Computed values

PtCa4 in Cmce was studied in r2SCAN+rVV10, where its elastic modulus c44 equals 5.8 GPa, its elastic modulus c55 equals 13.1 GPa and its elastic modulus c66 equals 11.2 GPa.
Within r2SCAN meta-GGA, Cu2RhNi in C2/m is found to have an unscreened free-electron (Drude) plasma energy of 5.87 eV, a lowest unscreened intraband plasma energy over electric-field directions of 4.90 eV, a quasi-static Q_LSPR (−ε1/ε2) at 633 nm of 0.59, an opaque-surface solar absorptance α_sol of 29 %, a visible light transmission (VLT) through a 10 nm film of 22 % and a hyperbolic bandwidth of 0.00 eV.
Within r2SCAN+rVV10, BiZnO2Cl in P21/m is found to have an effective hole mass for density of states calculations of 3.8 m₀, a valence-band effective DOS at 300 K of 1.8e+20 per cm³ and a splitting of the top two valence bands of 0.00 eV.
Within r2SCAN+rVV10, MgAgK2Br5 in Cmc2_1 is found to have a per-atom electron population of the occupied K(3p) states of 6.0, an occupied K 3p band centre relative to the VBM of -12.18 eV, a per-atom electron population of the occupied Ag(4d) states of 9.9, an occupied Ag 4d band centre relative to the VBM of -1.93 eV, a per-atom electron population of the occupied Br(4p) states of 5.7 and an occupied Br 4p band centre relative to the VBM of -1.78 eV.
InRh2NiB in P4/mmm was studied in r2SCAN meta-GGA (remark: metallic, and in good metals electrons carry most of the heat), where its K/G equals 2.30, its longitudinal speed of sound equals 5.72 km s⁻¹, its shear-wave speed cs equals 3.00 km s⁻¹, its Debye velocity equals 3.36 km s⁻¹, its Debye temperature θD equals 424 K and its minimum lattice thermal conductivity equals 1.2 W/(m K).
BiPd3Sb in C2/m was studied in r2SCAN meta-GGA, where its per-atom electron population of the occupied Pd(4d) states equals 9.4, its centre of gravity of the occupied Pd 4d states with respect to the Fermi energy equals -3.07 eV, its per-atom electron population of the occupied Bi(6s) states equals 1.8, its centre of gravity of the occupied Bi 6s states with respect to the Fermi energy equals -10.91 eV, its per-atom electron population of the occupied Bi(6p) states equals 3.1 and its centre of gravity of the occupied Bi 6p states with respect to the Fermi energy equals -3.38 eV.
Within r2SCAN meta-GGA, Ta3Y2Ge4 in P2_1/c is found to have a per-atom electron population of the occupied Y(4d) states of 2.3, a centre of gravity of the occupied Y 4d states with respect to the Fermi energy of -2.49 eV, a per-atom electron population of the occupied Ta(5d) states of 4.1, a centre of gravity of the occupied Ta 5d states with respect to the Fermi energy of -2.23 eV, a per-atom electron population of the occupied Ge(4s) states of 1.3 and a centre of gravity of the occupied Ge 4s states with respect to the Fermi energy of -9.29 eV.
Al2ZnBa2 in Immm was studied in r2SCAN meta-GGA, where its reflectance at a wavelength of 450 nm equals 43 %, its reflectance at a wavelength of 550 nm equals 45 %, its reflectance at a wavelength of 633 nm equals 48 % and its reflectance at a wavelength of 650 nm equals 49 %.